With r²SCAN, we obtain for V2IrSi2 (space group P4/mbm, No. 127) an imaginary part of the dielectric constant due to interband transitions at 0.5 eV of 22, an imaginary part of the dielectric constant due to interband transitions at 0.75 eV of 14, an imaginary part of the dielectric constant due to interband transitions at 1 eV of 18, an imaginary part of the dielectric constant due to interband transitions at 1.25 eV of 23, an imaginary part of the dielectric constant due to interband transitions at 1.5 eV of 26 and an imaginary part of the dielectric constant due to interband transitions at 2 eV of 25.
With r²SCAN, we obtain for Y3Mg3Ag2Au (space group P-62m, No. 189) an imaginary part of the dielectric constant due to interband transitions at 3 eV of 7.3 and an imaginary part of the dielectric constant due to interband transitions at 5 eV of 4.9.
Calculations on TiVSb (space group Pmmn) with r²SCAN yield an imaginary part of the dielectric constant due to interband transitions at 0.5 eV of 41, an imaginary part of the dielectric constant due to interband transitions at 0.75 eV of 39, an imaginary part of the dielectric constant due to interband transitions at 1 eV of 34, an imaginary part of the dielectric constant due to interband transitions at 1.25 eV of 29, an imaginary part of the dielectric constant due to interband transitions at 1.5 eV of 27 and an imaginary part of the dielectric constant due to interband transitions at 2 eV of 22.
Calculations on Pd5GaP (space group P4/mmm, No. 123) with r²SCAN yield an imaginary part of the dielectric constant due to interband transitions at 3 eV of 11 and an imaginary part of the dielectric constant due to interband transitions at 5 eV of 5.5.
With r²SCAN, we obtain for ordered Hf0.5Zr1.5Ge (space group Fmm2, No. 42) an imaginary part of the dielectric constant due to interband transitions at 3 eV of 16 and an imaginary part of the dielectric constant due to interband transitions at 5 eV of 10.
With r²SCAN, we obtain for BaNi8P4 (space group I4/m, No. 87) an imaginary part of the dielectric constant due to interband transitions at 3 eV of 9.4 and an imaginary part of the dielectric constant due to interband transitions at 5 eV of 5.1.
With r²SCAN, we obtain for Li3AmP2 (space group P-3m1, No. 164) an imaginary part of the dielectric constant due to interband transitions at 0.5 eV of 7.4, an imaginary part of the dielectric constant due to interband transitions at 0.75 eV of 7.0, an imaginary part of the dielectric constant due to interband transitions at 1 eV of 4.2, an imaginary part of the dielectric constant due to interband transitions at 1.25 eV of 15, an imaginary part of the dielectric constant due to interband transitions at 1.5 eV of 6.2 and an imaginary part of the dielectric constant due to interband transitions at 2 eV of 4.9.
Calculations on CaLa2MgNi (space group P4/mmm) with r²SCAN yield an imaginary part of the dielectric constant due to interband transitions at 0.5 eV of 61, an imaginary part of the dielectric constant due to interband transitions at 0.75 eV of 40, an imaginary part of the dielectric constant due to interband transitions at 1 eV of 26, an imaginary part of the dielectric constant due to interband transitions at 1.25 eV of 23, an imaginary part of the dielectric constant due to interband transitions at 1.5 eV of 18 and an imaginary part of the dielectric constant due to interband transitions at 2 eV of 17.
Calculations on Sr2Au17 (space group R-3m, No. 166) with r²SCAN yield an imaginary part of the dielectric constant due to interband transitions at 0.5 eV of 133, an imaginary part of the dielectric constant due to interband transitions at 0.75 eV of 68, an imaginary part of the dielectric constant due to interband transitions at 1 eV of 37, an imaginary part of the dielectric constant due to interband transitions at 1.25 eV of 22, an imaginary part of the dielectric constant due to interband transitions at 1.5 eV of 18 and an imaginary part of the dielectric constant due to interband transitions at 2 eV of 8.5.
With r²SCAN, we obtain for Ta6MoCr (space group I4/mmm, No. 139) an imaginary part of the dielectric constant due to interband transitions at 0.5 eV of 74, an imaginary part of the dielectric constant due to interband transitions at 0.75 eV of 31, an imaginary part of the dielectric constant due to interband transitions at 1 eV of 22, an imaginary part of the dielectric constant due to interband transitions at 1.25 eV of 20, an imaginary part of the dielectric constant due to interband transitions at 1.5 eV of 20 and an imaginary part of the dielectric constant due to interband transitions at 2 eV of 17.
Calculations on CrHfN2 (space group R-3m, No. 166) with r²SCAN yield an imaginary part of the dielectric constant due to interband transitions at 3 eV of 5.3 and an imaginary part of the dielectric constant due to interband transitions at 5 eV of 7.7.
With r²SCAN, we obtain for CoRuZnSn (space group F-43m, No. 216) an imaginary part of the dielectric constant due to interband transitions at 0.5 eV of 24, an imaginary part of the dielectric constant due to interband transitions at 0.75 eV of 34, an imaginary part of the dielectric constant due to interband transitions at 1 eV of 28, an imaginary part of the dielectric constant due to interband transitions at 1.25 eV of 36, an imaginary part of the dielectric constant due to interband transitions at 1.5 eV of 28 and an imaginary part of the dielectric constant due to interband transitions at 2 eV of 16.
Calculations on SrAg5Ga7 (space group Imm2, No. 44) with r²SCAN yield an imaginary part of the dielectric constant due to interband transitions at 0.5 eV of 123, an imaginary part of the dielectric constant due to interband transitions at 0.75 eV of 89, an imaginary part of the dielectric constant due to interband transitions at 1 eV of 72, an imaginary part of the dielectric constant due to interband transitions at 1.25 eV of 48, an imaginary part of the dielectric constant due to interband transitions at 1.5 eV of 40 and an imaginary part of the dielectric constant due to interband transitions at 2 eV of 24.
With r²SCAN, we obtain for CaZn4Sn3 (space group P4/mmm) an imaginary part of the dielectric constant due to interband transitions at 0.5 eV of 54, an imaginary part of the dielectric constant due to interband transitions at 0.75 eV of 43, an imaginary part of the dielectric constant due to interband transitions at 1 eV of 34, an imaginary part of the dielectric constant due to interband transitions at 1.25 eV of 41, an imaginary part of the dielectric constant due to interband transitions at 1.5 eV of 26 and an imaginary part of the dielectric constant due to interband transitions at 2 eV of 22.
Calculations on TiPd5 (space group Cmmm) with r²SCAN yield an imaginary part of the dielectric constant due to interband transitions at 0.5 eV of 44, an imaginary part of the dielectric constant due to interband transitions at 0.75 eV of 45, an imaginary part of the dielectric constant due to interband transitions at 1 eV of 49, an imaginary part of the dielectric constant due to interband transitions at 1.25 eV of 39, an imaginary part of the dielectric constant due to interband transitions at 1.5 eV of 40 and an imaginary part of the dielectric constant due to interband transitions at 2 eV of 42.
With r²SCAN, we obtain for Nb4CoNi (space group I422) an imaginary part of the dielectric constant due to interband transitions at 3 eV of 20 and an imaginary part of the dielectric constant due to interband transitions at 5 eV of 12.